Computed values

* Nb1 Ni1 Pd1 Ta1 (space group P4mm, no. 99): rSCAN formation energy from the elements -0.26 eV/atom
* Ca3 O8 Ta2 (space group R-3m, no. 166): mBEEF (remark: doubtful: it includes the strain energy of another functional's geometry) formation energy from the elements -3.21 eV/atom
* YScCuNi (space group F-43m): r2SCAN electronic DOS in a window of about ±0.2 eV centered on the Fermi energy 0.701 states/eV per atom, ⟨v_F⟩ 4.921 10⁵ m/s, direction-averaged ω_p 5.357 eV, (ρλ)_avg over directions 9.235 10⁻¹⁶ Ω m²
* Ge1 K1 Tl1 (space group P-6m2, no. 187): MACE-MPA-0 (machine-learned potential) Hill-averaged shear modulus G_H 9.02 GPa, aggregate Young's modulus Y (VRH) 23.21 GPa, single-crystal elastic constant C11 42.58 GPa, single-crystal elastic constant C12 23.26 GPa, single-crystal elastic constant C13 6.56 GPa, single-crystal elastic constant C33 21.84 GPa
* In3GaSbPAs2 (space group Cm): r2SCAN (remark: without LO-TO splitting) ω_max(Γ) 311 cm^-1
* Sn2Si2Ge (space group R3m), -0.8% uniaxial strain along [0001]: GFN1-xTB (tight binding) E_strain 0.434 meV/atom, longitudinal stress in uniaxial tension (+) or compression (−) -0.729 GPa
* Au5 W1 (space group R32, no. 155): r2SCAN formation energy from the elements 0.41 eV/atom
* Al1 Cu1 Ni1 Zr1 (space group F-43m, no. 216): WC mean atomic volume 14.3 Å^3/atom
* Sn2PtSe6 (space group P-3m1): rVV10 formation energy from the elements -0.32 eV/atom
* Mg2 O1 Te3 (space group P2_1, no. 4): DD-PBE0 calculated direct gap E_g,dir 1.992 eV
* Cl1 H3 Rb4 (space group Pm-3m, no. 221): PBEsol speed of sound (longitudinal, polycrystalline) 3.112 km/s, transverse wave speed c_T in a polycrystalline solid 1.813 km/s, θ_D from the mean sound velocity 193.0 K
* Cu2 Se3 Si1 (space group Imm2, no. 44): r2SCAN unit cell dimension a 3.888 Å, unit-cell parameter b 11.55 Å, c-axis lattice parameter 5.535 Å, crystallographic density D_x 5.239 g/cm^3, mean nearest-neighbour distance 2.327 Å [experiment: Cu2 Se3 Si1 (β, monoclinic, Cc): density 5.237 g/cm³ (X-ray density)]
* Cd1 Pd1 (space group Pm-3m, no. 221), on the lattice of PdIn: AM05 (remark: doubtful) ⟨v_F⟩ 7.841 10⁵ m/s
* C4 Ca1 N4 S4 Sn1 (space group C2, no. 5): vdW-DF-cx (remark: doubtful: it includes the strain energy of another functional's geometry) formation energy from the elements -0.19 eV/atom
* O4 S1 Se3 Te4 (space group Cm, no. 8): r2SCAN (remark: doubtful: it includes the strain energy of another functional's geometry) formation energy from the elements -0.48 eV/atom
* Cd2 Hg1 Mg2 Te5 (space group R3m, no. 160), -1.2% biaxial strain in the (0001) plane: HSEsol+SOC mean atomic volume 33.1 Å^3/atom